{"compound": "interstitial F in a non-crystalline In-Ga-Zn mixed oxide (In:Ga:Zn = 1:3:2 by moles of metal)", "system": "mean over sites", "method": "HISS + transition-state theory with r²SCAN prefactors", "remark": "a learned potential made the glass; not checked against measurements; a lower hop is often missed; one hop doesn't show how mobile it is", "log₁₀(k/s⁻¹) for the lowest-barrier F hop to another site, q = -1, 100 °C": -4.0, "log₁₀(k/s⁻¹) for the lowest-barrier F hop to another site, q = -1, 250 °C": 0.9, "log₁₀(k/s⁻¹) for the lowest-barrier F hop to another site, q = -1, 400 °C": 3.6}
{"compound": "interstitial Cl in a non-crystalline In-Ga-Zn mixed oxide (In:Ga:Zn = 1:4:1 by moles of metal)", "system": "mean over sites", "method": "HISS + transition-state theory with r²SCAN prefactors", "remark": "a learned potential made the glass; not checked against measurements; a lower hop is often missed; one hop doesn't show how mobile it is", "log₁₀(k/s⁻¹) for the lowest-barrier Cl hop to another site, q = -1, 100 °C": -8.7, "log₁₀(k/s⁻¹) for the lowest-barrier Cl hop to another site, q = -1, 250 °C": -2.4, "log₁₀(k/s⁻¹) for the lowest-barrier Cl hop to another site, q = -1, 400 °C": 1.1}
{"compound": "V_O + 1H defect complex in low-density a-InGaZnO₄, ρ = 5.53 g cm⁻³", "system": "mean over sites", "method": "HSE06 + transition-state theory with r²SCAN prefactors", "remark": "a learned potential made the glass; not checked against measurements", "log10 of the jump rate in Hz at 100 °C, lowest-barrier H hop between metal neighbours, charge state +1": -4.9, "log10 of the jump rate in Hz at 250 °C, lowest-barrier H hop between metal neighbours, charge state +1": 0.4, "log10 of the jump rate in Hz at 400 °C, lowest-barrier H hop between metal neighbours, charge state +1": 3.3}
{"compound": "Cl-for-O substitution in amorphous In-Zn oxide with 1 In to every 3 Zn", "system": "mean over sites", "method": "HSE06 (relaxed in HSE06) + transition-state theory with r²SCAN prefactors", "remark": "a learned potential made the glass; not checked against measurements; a lower hop is often missed; one hop doesn't show how mobile it is", "log₁₀(k/s⁻¹) for the lowest-barrier Cl hop to another site, q = +1, 100 °C": -13.9, "log₁₀(k/s⁻¹) for the lowest-barrier Cl hop to another site, q = +1, 250 °C": -6.2, "log₁₀(k/s⁻¹) for the lowest-barrier Cl hop to another site, q = +1, 400 °C": -1.9}